Computed values

r2SCAN with HSE06 band edges gives a Na self-interstitial in PtNa2Se2 [Cmc21, no. 36] a trap level E_t − E_v (+1/0) of 1.76 eV and a trap depth E_c − E_t (+1/0) of 0.06 eV.